Simulation summary

When an O vacancy near the SiO2/Si0.75Ge0.25(001) interface, with Si0.75Ge0.25 strained to Si (5.7 Å into the amorphous SiO2 from interface 1, total charge 0, reaction: Si-Si + HCl → Si-Cl + H-Si) is calculated with r²SCAN+rVV10 (remark: one path at one site in one model; an end point may not be fully relaxed; may include a change elsewhere in the stack; not checked against measurements), the formation energy of the final state from the neutral site and gas-phase HCl is -1.54 eV.